First-principles data

compound	symmetry	functional	remark	mean electron mass [m_e]
Zn₂MnI₆	P-31m	DFT (LDA)	-	0.83
ordered Hf₀.₅Zr₀.₅Si₀.₅Ge₀.₅O₄	I-4m2	DFT-PBEsol	doubtful	0.75
RbAlSbH	R3m	AK13	-	0.21
Ca₄AsSe₂Cl	I4/mmm	DFT-PBEsol	doubtful	0.39
RbKAuAs	Ama2	DFT-r2SCAN	-	0.37
ordered InSiTe₀.₅S₂.₅	Cm	r2SCAN+D3(BJ)	-	0.21
TiSi₂C₃	P3m1	DFT-PBEsol	doubtful	0.83
Fr₂Na₃ICl₄	Cm	DFT-HSE06	-	0.36
PbSn2ZnSe4	Cm	DFT-PBEsol	-	0.22
AlB₂N₂P	I-4m2	mBJ	-	0.41
InGa5As6	P3m1	TASK	-	0.06
ordered Rb₀.₅K₀.₅MgAs	P4mm	HLE17	-	0.20
BeCd₄Se₂Te₃	Cm	DFT-PBEsol	-	0.08
Bi₃AlS₆	R3m	r2SCAN+D3(BJ)	doubtful	0.34
SrAsH	P2₁/m	PBEsol+SOC	doubtful: the gap is so narrow that the bands may be inverted	0.38
Al₂Sn₄O₁₁	P-1	rVV10	-	0.26
YGaO3	R3c	DFT-PBEsol	-	0.45
SrAlSiO₄F	C2/c	DFT (LDA)	-	0.43
ordered Rb₀.₅K₀.₅CaSb	P4mm	rSCAN	-	0.68
ordered Ag₂GeTe₂.₅S₀.₅	Cm	DFT-r2SCAN	doubtful: the gap is so narrow that the bands may be inverted	0.10
Ba₃BeN₂S	P4/mmm	LAK	doubtful	0.49
TlGaSSe	C2/m	SCAN+rVV10	-	0.24
ordered Sc₀.₂₅In₀.₂₅Al₀.₅N	Cm	HSE12s	-	0.57
ordered Mg₀.₅Zn₀.₂₅Cd₀.₂₅Te	Pm	OFR2	-	0.16